PBE+SOC run on WTe2 (tungsten ditelluride), two-dimensional (2D) nanosheet, biaxial strain ε∥ = -1.5% finished: hole mass (harmonic mean over directions) = 0.329 m_e, energy relative to the unstrained cell = 5.515 meV/atom, mean in-plane stress, positive in tension = -1.620 N/m
LDA run on Mn2ZrTiO6 in R3 (remark: not the ground state) finished: net magnetic moment = 1.00 μB/atom
PBEsol run on orthorhombic NbTaSi2 in #25, -3% [001] uniaxial strain, lateral dimensions fixed finished: mean distance to the nearest neighbour = 2.629 Å, shortest distance from Ta to its first shell of neighbours = 2.628 Å, longest distance from Ta to its first shell of neighbours = 3.237 Å
LDA run on tetragonal Cs2ClBr in #123, (001) biaxial strain, ε = +1.2% finished: lowest optical phonon at the zone centre (negative if imaginary) = 42.52 cm⁻¹
r2SCAN run on rhombohedral Sc2Y2AlN5 in #160, at p = 20 GPa finished: calculated band gap = 0.30 eV
PBE run on β-germanium nitride in #176, relaxed from P63 finished: volume = 12.7 Å³/atom
PBEsol run on cristobalite-type BPO4 in I-4 (remark: without LO-TO splitting) finished: highest zone-center phonon frequency = 1098 cm-1
WC run on BiInSeTe2, two-dimensional (2D) nanosheet (remark: doubtful) finished: electron affinity = 4.87 eV
MACE-MPA-0 (machine-learned potential) run on Hf2ZrCrN4 in Pmm2 finished: bulk modulus = 237 GPa
PBEsol run on hexagonal Ti2PSn in #194 finished: volume = 17.5 Å³/atom
PBE run on CoZnO2 in P3m1 (remark: not the ground state; doubtful) finished: density of states within about 0.2 eV of the Fermi level = 0.139 states/eV per atom, spin polarisation near the Fermi level = -89.69 %
HSE06@PBE run on trigonal GaAl2As3 in #156, (11-20) biaxial strain, ε = +2% finished: calculated smallest direct gap = 1.539 eV
Tersoff (force field) run on 4H-Ge in P63/mmc, +1.8% shear strain between [1-100] and [11-20] finished: lowest optical phonon at the zone centre (negative if imaginary) = 74.80 cm⁻¹
PBE run on monoclinic PdNiGe2 in #11, +1% biaxial strain parallel to (001), zero out-of-plane strain finished: mean distance to the nearest neighbour = 2.432 Å, shortest distance from Ni to its first shell of neighbours = 2.370 Å, longest distance from Ni to its first shell of neighbours = 2.952 Å
PBE run on rhombohedral Mg2CdZn5Te8 in #160 finished: density = 4.963 g/cm³, mean distance to the nearest neighbour = 2.709 Å, lattice constant a = 4.457 Å, lattice constant c = 88.01 Å, mean distance from the Te site to its 4 nearest neighbours = 2.738 Å
PBEsol run on trigonal Ir4CoAl3 in #156 finished: density = 13.93 g/cm³, mean distance to the nearest neighbour = 2.532 Å, lattice constant a = 2.774 Å, lattice constant c = 16.25 Å, mean distance from the Ir site to its 12 nearest neighbours = 2.702 Å